DFT results

At the DFT (r2SCAN) level, Ga on Ti's site next to Ga on Ti's site in rutile TiO2 in P42/mnm (charge -2) (remark: such values missed their lab check) shows an O 1s core-electron binding energy shift ΔCEBE referenced to defect-free bulk (initial-state model, mean of 2 atoms at a distance of 1.3 Å from the defect centre) of -0.22 eV, an O 1s core-electron binding energy shift ΔCEBE referenced to defect-free bulk (initial-state model, mean of 4 atoms at a distance of 2.5 Å from the defect centre) of -0.01 eV and an O 1s core-electron binding energy shift ΔCEBE referenced to defect-free bulk (initial-state model, mean of 4 atoms at a distance of 3.2 Å from the defect centre) of -0.14 eV.
According to DFT (r2SCAN), Cl bound to the Al vacancy in Ni₂Al₃ in P3̄m1 (lowest of the distinct Al sites, coordination of Cl: 3 Al + 1 Ni, host Ni atoms moved off lattice positions) has a Cl Bader charge of -0.85 e and a Bader atomic volume of chlorine of 21.2 Å^3.
At the r²SCAN+rVV10 on rev-vdW-DF2 geometries level, an ordered monolayer of the alcohol C8H18O (R-OH → RO* + ½ H2, R = octyl) on uncoated TiN(100) substrate (remark: this kind of calculation missed its lab check) shows an energetically most favorable coverage on a per-molecule basis (out of 3.2, 3.74 and 4.48) of 3.74 molecules/nm².
According to r²SCAN+rVV10, the band of the C-C stretch of CH bonded to two C and Ru (mixed with the bend of CH bonded to two C and Ru; C-C stretch of CH2 bonded to two C; the highest in wavenumber of 3 such; one mode per cell) at the reacting site after the step Si-H* + Ru(EtCp)(dmpd) → Si-Ru(EtCp)* + Hdmpd (dmpd = 2,4-dimethylpentadienyl) on H/Si(100)-(2×1) at 1 ML coverage (one H on each dimerized Si) (simulation cell of 1.2 nm²) (remark: not checked against measurements; the product may have lower forms) has an IR band intensity per simulation cell (electric field along the surface normal) of 0.5 km/mol.